Computed values

We ran r2SCAN+rVV10//rev-vdW-DF2 on Ru(EtCp)(dmpd) adsorbed on Ru(0001) (dmpd: 2,4-dimethylpentadienyl) (remark: the same calculation in rev-vdW-DF2 missed its lab check on binding energies; an adsorbed state has a lower form, perhaps behind a barrier) and found that its Gibbs adsorption energy within the harmonic approximation at 200 °C and 10 Pa is -0.67 eV, its Gibbs adsorption energy within the harmonic approximation at 300 °C and 10 Pa is -0.39 eV and its Gibbs adsorption energy within the harmonic approximation at 400 °C and 10 Pa is -0.12 eV.
When an In atom (bonded to 4 O; to 5 O without the defect; 3.67 Å from the defect) at an O vacancy (charge +2; the missing O was bonded to 1 In and 2 Ga; nearest metals Ga at 1.6 Å, Ga at 2.1 Å, In at 2.3 Å, In at 3.3 Å and Zn at 3.6 Å) in amorphous InGaZnO4 (cooled at 270 K/ps) is calculated with r2SCAN meta-GGA (remark: not checked against measurements; a learned potential made the glass; includes a lasting rearrangement of the glass; without the cell's charged background, about 0.2 eV higher per unit of positive charge; with the core hole its sign may differ), the initial-state indium 1s core-electron binding energy minus its mean value in the film without defects is 0.80 eV and the initial-state indium 1s core-electron binding energy minus that of the same atom without the defect is 0.18 eV.
When a Si–vacancy defect pair (Si_Al–V_Al) in alpha-alumina (charge +1, spin 3/2, about C3 symmetry, nucleus: Si with 6 O at 1.77 to 1.87 Å, part of the defect, 3.8 Å from the atom with the most spin) is calculated with r2SCAN on HSE06 geometries (remark: the ground state is unsure; the isotropic part lacks core polarization), the ²⁹Si isotropic hyperfine coupling constant is 1.38 MHz and the axial component b of the ²⁹Si hyperfine tensor (A∥ = a + 2b) is -0.15 MHz.
We ran HSE06 hybrid DFT on substitutional Ge on the N site (Ge_N) in β-silicon nitride (charge +2, spin 1/2, on the N site with 3 Si at a mean 1.73 Å, about C1 symmetry, nucleus: N with 3 Si at 1.71 to 1.74 Å, 2.95 Å from the atom with the most spin) (remark: this charge is never the stable one) and found that its principal component of A(¹⁴N) with the smallest absolute value is 8.78 MHz, its ¹⁴N HFC principal value Aii (second largest in magnitude) is 8.93 MHz, its principal ¹⁴N hyperfine coupling constant of largest magnitude is 20.7 MHz and its core spin-polarisation contribution to the ¹⁴N Fermi contact term is -3.79 MHz.
When iodine atom replacing selenium in a free-standing 2H-WSe2 monolayer is calculated with rev-vdW-DF2 (remark: not checked against measurements), the neutral formation energy referenced to solid I and solid Se is 2.36 eV.
When the aqueous half-reaction [AsO3(OH)]²⁻ + 2 H⁺ + 2 e⁻ ⇌ [AsO2(OH)]²⁻ + H2O is calculated with r2SCAN-D4/SMD//B3LYP-D4 with 12 explicit outer waters (remark: the method's mean absolute error on like measurements is 0.30 V), the standard potential E° vs. SHE is 0.06 V.
We ran r2SCAN+rVV10//rev-vdW-DF2 on a layer of adsorbed acetylacetonate ligands on the Al/Rh-terminated RhAl(110) surface (1.77 nm² cell, acac: acetylacetonate) (remark: not checked against measurements) and found that its ΔEf per adsorbate at θ = 0.6 nm⁻² (ref. CH4(g), H2O(g), H2(g)) is 4.58 eV, its ΔEf per adsorbate at θ = 1.1 nm⁻² (ref. CH4(g), H2O(g), H2(g)) is 4.64 eV, its ΔEf per adsorbate at θ = 1.7 nm⁻² (ref. CH4(g), H2O(g), H2(g)) is 4.72 eV, its ΔEf per adsorbate at θ = 2.3 nm⁻² (ref. CH4(g), H2O(g), H2(g)) is 4.70 eV, its ΔEf per adsorbate at θ = 2.8 nm⁻² (ref. CH4(g), H2O(g), H2(g)) is 4.73 eV and its ΔEf per adsorbate at θ = 3.4 nm⁻² (ref. CH4(g), H2O(g), H2(g)) is 4.87 eV.
When C2H4 on the Co/Si-terminated (110) surface of CoSi2 is calculated with detailed balance with unit sticking on RPBE//rev-vdW-DF2 (remark: the same calculation in rev-vdW-DF2 missed its lab check on binding energies), the log10 of the thermal desorption rate constant k_des in s⁻¹ at 200 °C is 8.7, the log10 of the thermal desorption rate constant k_des in s⁻¹ at 300 °C is 10.1 and the log10 of the thermal desorption rate constant k_des in s⁻¹ at 400 °C is 11.1.